First-principles data

r²SCAN+U+rVV10 run on beryllium tungsten chloride BeWCl5 [C2/m] finished: volume per atom = 26.9 Å³ per atom
PBE run on ThCr2Si2-type BaRu2As2 finished: volume per atom = 21.7 Å³ per atom